Calculated properties

HSE06 predicts that AlZnON (Pmc2_1, orthorhombic) has a computed band gap of 3.44 eV. r2SCAN+rVV10 predicts that RuKP (P4/nmm, tetragonal) has a formation energy of -0.63 eV atom⁻¹.